DFT results

compound, space group, system, theory, remark, result
RbLaW₂O₈ (rubidium lanthanum tungsten oxide), "C2/m, No. 12", n-type carriers, HSE06 + SOC, "The electrons are so heavy that they may hop rather than move in bands, which the calculation assumes", thermoelectric power (TEP) at 300 K with doping of 1e+18 per cubic centimetre -739 uV/K; thermoelectric power (TEP) at 300 K with doping of 1e+19 per cubic centimetre -541 uV/K; thermoelectric power (TEP) at 300 K with doping of 1e+20 per cubic centimetre -342 uV/K; thermoelectric power (TEP) at 300 K with doping of 1e+21 per cubic centimetre -133 uV/K
Mg₆Sn₂Si (magnesium tin silicide), "Immm, No. 71", -, DFT (r2SCAN), "may be too low, without LO-TO splitting", maximum phonon wavenumber 320 1/cm
SrTeO₄, "Pbcn, No. 60", absolute temperature 600 K, DFT (r2SCAN), -, a-axis lattice thermal conductivity of a single 100 nm grain 1.4 W/(m K); κL along b in a single 100 nm grain 0.93 W/(m K); κL along c in a single 100 nm grain 1.8 W/(m K)
AgNiF₃ (silver nickel fluoride), "Pnma, No. 62", -, r²SCAN+U, -, average on-site force constant of Ag 56 N/m; average on-site force constant of Ni 224 N/m; average on-site force constant of F 98 N/m